Simulation summary

Formula  Space group  Theory  Remark  Result
RaCs₆Cl₈  Fm-3m, #225  HSE06  -  calculated energy gap 6.22 eV
CuPd₇  Fm-3m, #225  r2SCAN  -  V_zz at the Cu nucleus 0.00 ×10²¹ V/m²
Au₂Pd₂Ti  C2/m, #12  r2SCAN  -  worst-axis resistivity scaling figure of merit ρ_0 × λ 16.5 ×10⁻¹⁶ Ω m²
PdRhSrGe₂  I-4m2, #119  r2SCAN  elastically unstable  elastic constant C11 144 GPa; elastic constant C12 42.1 GPa; elastic constant C13 65.9 GPa; elastic constant C33 109 GPa; elastic constant C44 54.1 GPa; elastic constant C66 -0.7 GPa